Calculated properties

Task: estimate the DFT (PBEsol) result for rhombohedral CuTaO$_3$ (R$\bar{3}$c).
Answer: Voigt–Reuss–Hill shear modulus 55.25 GPa, Hill-averaged Young's modulus 153.8 GPa, single-crystal elastic constant C11 364.4 GPa, single-crystal elastic constant C12 204.0 GPa, single-crystal elastic constant C13 181.7 GPa and single-crystal elastic constant C33 291.5 GPa

Task: estimate the PET-OMAD-S (machine-learned potential) result for Nb6GaSb (P-4m2) (2 + 2 superlattice).
Answer: Voigt–Reuss–Hill shear modulus 65.40 GPa, Hill-averaged Young's modulus 172.2 GPa, polycrystalline Poisson's ratio ν (Hill average) 0.317, longitudinal sound speed in the polycrystalline material 5.229 km s⁻¹, polycrystalline transverse sound velocity 2.708 km s⁻¹ and Debye temperature (elastic) 348.1 K

Q: What does PET-MAD-S 1.6 (machine-learned potential) give for HfZrH4 (R-3m)?
A: The Voigt–Reuss–Hill shear modulus is 25.26 GPa, the Hill-averaged Young's modulus is 70.13 GPa, the single-crystal elastic constant C11 is 159.7 GPa, the single-crystal elastic constant C12 is 86.08 GPa, the single-crystal elastic constant C13 is 69.24 GPa and the single-crystal elastic constant C33 is 173.8 GPa.

Task: estimate the DFT (PBE) result for Cs2Na2TeS (P21/m) (2 + 2 superlattice).
Answer: Voigt–Reuss–Hill shear modulus 8.28 GPa, Hill-averaged Young's modulus 21.21 GPa, polycrystalline Poisson's ratio ν (Hill average) 0.281, longitudinal sound speed in the polycrystalline material 2.747 km s⁻¹, polycrystalline transverse sound velocity 1.515 km s⁻¹ and Debye temperature (elastic) 152.0 K

Task: estimate the PET-OMat-S (machine-learned potential) result for trigonal In$_6$N$_2$P$_2$SbAs (P3m1) (1/1 superlattice).
Answer: Voigt–Reuss–Hill shear modulus 22.95 GPa, Hill-averaged Young's modulus 60.79 GPa, single-crystal elastic constant C11 86.43 GPa, single-crystal elastic constant C12 41.86 GPa, single-crystal elastic constant C13 37.02 GPa and single-crystal elastic constant C33 118.1 GPa

Q: What does PET-OMAD-S (machine-learned potential) give for ZrTiTa2W2 (Pmna) (2 + 2 superlattice)?
A: The Voigt–Reuss–Hill shear modulus is 62.72 GPa and the Hill-averaged Young's modulus is 169.0 GPa.

Q: What does rigid-ion Morse (force field) give for orthorhombic BaSrZr$_2$O$_6$ (Pmma) (2/2 superlattice)?
A: The Voigt–Reuss–Hill shear modulus is 102.0 GPa, the Hill-averaged Young's modulus is 257.6 GPa, the polycrystalline Poisson's ratio ν (Hill average) is 0.263, the longitudinal sound speed in the polycrystalline material is 7.434 km s⁻¹, the polycrystalline transverse sound velocity is 4.218 km s⁻¹ and the Debye temperature (elastic) is 571.6 K.

Task: estimate the PET-MAD-S 1.6 (machine-learned potential) result for orthorhombic PdPtCd$_4$Zn$_2$ (Pmm2) (1/1 superlattice).
Answer: Voigt–Reuss–Hill shear modulus 21.98 GPa and Hill-averaged Young's modulus 61.22 GPa

Task: estimate the SevenNet-l3i5+D3(BJ) (machine-learned potential) result for trigonal ordered ZrS$_{0.5}$Se$_{1.5}$ (P3m1).
Answer: Voigt–Reuss–Hill shear modulus 21.93 GPa, Hill-averaged Young's modulus 55.73 GPa, single-crystal elastic constant C11 101.3 GPa, single-crystal elastic constant C12 30.67 GPa, single-crystal elastic constant C13 18.23 GPa and single-crystal elastic constant C33 51.31 GPa

Task: estimate the PET-OMat-S (machine-learned potential) result for trigonal Hf$_2$ZrCB$_2$ (P3m1).
Answer: Voigt–Reuss–Hill shear modulus 94.01 GPa, Hill-averaged Young's modulus 240.4 GPa, single-crystal elastic constant C11 306.3 GPa, single-crystal elastic constant C12 116.5 GPa, single-crystal elastic constant C13 134.9 GPa and single-crystal elastic constant C33 249.3 GPa

Task: estimate the EAM (force field) result for rhombohedral FeCoPtNi (R3m).
Answer: Voigt–Reuss–Hill shear modulus 49.72 GPa, Hill-averaged Young's modulus 136.2 GPa, single-crystal elastic constant C11 272.3 GPa, single-crystal elastic constant C12 143.1 GPa, single-crystal elastic constant C13 113.6 GPa and single-crystal elastic constant C33 278.1 GPa

Q: What does MACE-MPA-0 (machine-learned potential) give for orthorhombic ordered Ta$_{0.5}$Nb$_{0.5}$W$_2$ (Cmmm) (1/1 superlattice)?
A: The Voigt–Reuss–Hill shear modulus is 114.9 GPa, the Hill-averaged Young's modulus is 307.8 GPa, the polycrystalline Poisson's ratio ν (Hill average) is 0.340, the longitudinal sound speed in the polycrystalline material is 5.325 km s⁻¹, the polycrystalline transverse sound velocity is 2.624 km s⁻¹ and the Debye temperature (elastic) is 342.9 K.

Q: What does SevenNet-l3i5+D3(BJ) (machine-learned potential) give for RbAgY2F8 (P2/m) (1 + 1 superlattice)?
A: The Voigt–Reuss–Hill shear modulus is 24.65 GPa and the Hill-averaged Young's modulus is 64.95 GPa.

Task: estimate the MACE-MPA-0 (machine-learned potential) result for rhombohedral Ba$_2$TaSnO$_6$ (R$\bar{3}$m) (2/2 superlattice).
Answer: Voigt–Reuss–Hill shear modulus 54.83 GPa, Hill-averaged Young's modulus 134.4 GPa, polycrystalline Poisson's ratio ν (Hill average) 0.226, longitudinal sound speed in the polycrystalline material 4.627 km s⁻¹, polycrystalline transverse sound velocity 2.753 km s⁻¹ and Debye temperature (elastic) 364.9 K

Task: estimate the EAM (force field) result for monoclinic Co$_2$PdPtNi$_4$ (P2/m) (1/1 superlattice).
Answer: Voigt–Reuss–Hill shear modulus 63.25 GPa and Hill-averaged Young's modulus 170.2 GPa

Task: estimate the rigid-ion Morse (force field) result for monoclinic BaSrZrTiO$_6$ (Pm) (1/1 superlattice) (remark: doubtful).
Answer: Voigt–Reuss–Hill shear modulus 100.2 GPa, Hill-averaged Young's modulus 252.0 GPa, highest Γ-point phonon frequency of the simulation cell 920.5 cm⁻¹, polycrystalline Poisson's ratio ν (Hill average) 0.257, longitudinal sound speed in the polycrystalline material 7.381 km s⁻¹ and polycrystalline transverse sound velocity 4.221 km s⁻¹